ordered PbSnSe$_{0.5}$Te$_{0.75}$S$_{0.75}$ in C2/m
functional: PET-OMAD-S (machine-learned potential)
remark: doubtful: the cell and its end members may not have kept one structure
Pb$_{2}$Sn$_{2}$SeTe$_{3}$–Pb$_{2}$Sn$_{2}$SeS$_{3}$ mixing energy (Cmmm endmembers as reference): 17.05 meV per atom